First-principles data

Task: estimate the r2SCAN+rVV10 result for HF/a-SiO₂ with 4.1 surface Si-CH₃ groups per nm² (non-dissociative adsorption, θ = 0.69 nm⁻²) (remark: one small patch, and a learned potential made the glass).
Answer: min. d(H···O), H-bond with the adsorbed molecule's F-H as the donor 1.67 Å and largest Δr(F–H) upon adsorption 0.023 Å

Q: What does r2SCAN+rVV10 give for GeCl₄-adsorbed hydroxylated α-Al₂O₃ (0001) surface, 15.3 bridging OH groups/nm² (non-dissociative adsorption, θ = 0.73 nm⁻²)?
A: The shortest H···Cl hydrogen-bond distance (surface O-H donor) is 2.52 Å and the largest Δr(Ge–Cl) upon adsorption is 0.008 Å.